Simulation summary

We ran HSE06 (relaxed in HSE06) on hydrogen interstitial defect in amorphous In-Ga-Zn oxide of metal composition In:Ga:Zn = 3:1:2 (remark: a learned potential made the glass; not checked against measurements; some of its traps are shallow in r2SCAN, and may ionise in a larger cell) and found that its standard deviation σ across sites of the energy of H bound as O–H beside two trapped electrons with respect to hydridic H, both at charge -1 is 0.44 eV.
We ran rev-vdW-DF2 on RuO(CH₂CHCHCH₂) on the (0001) surface of ruthenium (remark: this method missed its lab check) and found that its formation energy relative to Ru(s), CH₄(g), H₂O(g) and H₂(g) is 3.39 eV.
We ran r²SCAN+rVV10//rev-vdW-DF2 on the HfSi(210) surface reaction CHNH₂* → CNH₂* + H* (Si-terminated slab, cell edges b < c < a) (remark: not checked against measurements) and found that its energy change of the surface reaction, each species adsorbed on its own is 0.48 eV.
When the reactant complex of the gas-phase ligand exchange Pt(acac)2 + AlH3 → PtH(acac) + AlH2(acac) (singlet; acac: acetylacetonate) is calculated with ωB97X-D3(BJ), the entropy difference ΔS vs. free reactants (298 K, 1 bar) is -134.9 J/(mol K) and the Hirshfeld charge of the first reactant fragment is 0.35 e.
We ran r²SCAN+rVV10 on CH₃ on a Si(100)-(2×1) slab whose dimers each hold one OH and one H, with all OH on the same side of the row (not dissociated, surface concentration 0.85E14 cm-2) (remark: a self-trapped state could be lower; the gap nearly closes, so it's sensitive to the cell and method; at best metastable, as a reacted form is lower in r2SCAN+rVV10; a bond of the surface opens; some Bader basins are ill defined) and found that its net atoms-in-molecules (Bader) charge on the adsorbate is -0.69 e.
When the reaction SiH(NiPr₂)(g) → SiH(g) + NiPr₂(g) is calculated with B2GP-PLYP-D3(BJ)//ωB97X-D3(BJ) (remark: not checked against measurements), the bond dissociation energy (BDE) at 0 K is 4.03 eV.
We ran ωB97M-V//r²SCAN+rVV10 on the reaction AlCl3* → Al vacancy + AlCl3(g) at a top Al atom (originally bonded to 4 F and 2 O) on amorphous AlOF (in a rebuilt form of the surface, 1.39 nm² cell) (remark: not checked against measurements; a state may be metastable; one site of one small amorphous model) and found that its desorption energy of the etching product is 4.73 eV.
We ran r²SCAN+rVV10 on V_O near the a-Al₂O₃/a-InGaZnO₄ interface (0.4 Å into the amorphous Al2O3 from interface 2, total charge 0, reaction: the O vacancy + H2 → 2 H on its cations) (remark: one path at one site in one model; the H2 is bound to the site; the start is hardly a minimum; not checked against measurements) and found that its activation barrier in the forward direction is 0.01 eV and its ΔE_rxn is -0.98 eV.
When an O atom (bonded to 3 In; 3.81 Å from the defect) (the lower in coupling of 2 such) at interstitial H (charge -1; as a hydroxyl; nearest metals In at 2.6 Å, In at 2.7 Å, In at 2.8 Å, In at 2.8 Å and In at 3.1 Å) in amorphous In2O3 is calculated with r2SCAN (remark: such values missed their lab check; a learned potential made the glass; it may ionize in a larger cell; metals trap two of the electrons, and in HSE06 such forms are almost never as stable as charge +1; includes a lasting rearrangement of the glass), the ¹⁷O quadrupole coupling C_Q (eQV_zz/h) is 3.31 MHz and the EFG asymmetry parameter η is 0.32.
When a Zn atom (bonded to 4 O; 3.88 Å from the defect) at interstitial H (charge +1; as a hydroxyl; nearest metals In at 2.6 Å, In at 2.7 Å, Zn at 2.8 Å, Zn at 3.0 Å and In at 3.1 Å) in amorphous InGaZnO4 of low density (5.53 g/cm³) is calculated with HSE06 on r²SCAN geometries (remark: such values missed their lab check; a learned potential made the glass), the ⁶⁷Zn quadrupole coupling constant (C_Q) is 22.6 MHz.
We ran harmonic transition-state theory on optB88-vdW//rev-vdW-DF2 on splitting of MoO(OH)Cl₂* into co-products MoOCl₂* and OH* on the (111) face of molybdenum (remark: the same calculation in rev-vdW-DF2 missed its lab check on barriers) and found that its log10 k_fwd (s⁻¹) at 200 °C is 9.3, its log10 k_fwd (s⁻¹) at 300 °C is 10.0, its log10 k_fwd (s⁻¹) at 400 °C is 10.5 and its log₁₀(k_−1/s⁻¹), reverse step, per site with θ = 1 for each reacting adsorbate, T = 300 °C is 8.1.
We ran PBE0-D3(BJ) on r²SCAN+rVV10 geometries on the reaction Si-C + NH3 → Si-NH2 + H-C of one molecule with one Si-C bond in hydrogenated amorphous silicon carbide (SiC:H) with 42% H (modelled as Si40C44H60) (at one 1.91 Å bond picked as typical, with the attacked Si bonded to 4 C, and the leaving C to 1 H and 3 Si at angles of 107°, 111° and 115° to the bond) (remark: the glass is a bond-switching model) and found that its calculated Γ-point band gap of the cell before the molecule is introduced is 4.47 eV, its calculated HOMO–LUMO gap of the reactant-complex cell at Γ is 4.34 eV, its calculated E_LUMO − E_HOMO at Γ for the TS cell is 4.41 eV and its calculated zone-centre energy gap of the cell at the product geometry is 4.49 eV.